crystal & symmetry & system & method & result \\
\hline
ZrPdAuIn & F-43m & - & MACE-MPA-0 (machine-learned potential) & G$_{VRH}$ 34.73 GPa; VRH-averaged elastic modulus E 95.10 GPa; C$_{11}$ 146.0 GPa; C$_{12}$ 108.9 GPa; C$_{44}$ 52.75 GPa; Hill-averaged Poisson ratio 0.369 \\
In$_3$Ru$_2$Ti$_3$ & P$\bar{6}$2m & - & LAK & D(E) averaged from about 0.2 eV below to about 0.2 eV above E$_F$ 0.741 states/eV per atom \\
Ru8Ag & I4/mmm & - & DFT-PBEsol & D(E) averaged from about 0.2 eV below to about 0.2 eV above E$_F$ 1.449 states/eV per atom; spin polarization near the Fermi level -4.87 %; maximum site-projected spin moment 0.457 μ_B \\
ZnFeSr$_2$O$_6$ & Fm$\bar{3}$m & - & TM & magnetic moment per atom 0.4 μ_B/atom \\
CuPd$_2$W & Fmmm & - & MACE-MPA-0 (machine-learned potential) & formation energy 0.1 eV/atom \\
ordered AgCd$_{0.5}$Zn$_{1.5}$GaS$_4$ & P1 & external pressure of 4 GPa & DFT (LDA) & electron band mass 0.15 m0 \\
PtZr$_2$S$_6$ & P$\bar{3}$1m & (0001) plane strained biaxially by -1% & DFT (LDA) & atomic volume 20 Å³/atom \\
PZO (PbZrO$_3$) & R$\bar{3}$c & - & revTPSS & hole effective mass m$_h$* harmonically averaged over directions 0.684 m0; median of the optical transition energies 5.961 eV \\
ordered Mg$_{0.5}$Zn$_{0.5}$S$_{0.25}$Se$_{0.5}$Te$_{0.25}$ & Amm2 & - & MACE-MPA-0 (machine-learned potential) & compression modulus 46 GPa \\
Sr4In3AuN4 & I4mm & -0.75% biaxial strain in the (001) plane & DFT-PBEsol & atomic volume 19 Å³/atom \\
Pd$_4$Co & I4/mmm & FM configuration & DFT-PBEsol & atomic volume 14 Å³/atom \\
Li2BaSiO4 & I-42m & +1% biaxial strain in the (100) plane & DFT-r2SCAN & threshold energy for strong absorption (10 per micrometer) 6.656 eV; optical reflectance for 589 nm light 7.507 %; n at 589 nm 1.755; imaginary part of the refractive index at 589 nm 0.000; n at 193 nm 2.179; imaginary part of the refractive index at 193 nm 0.087 \\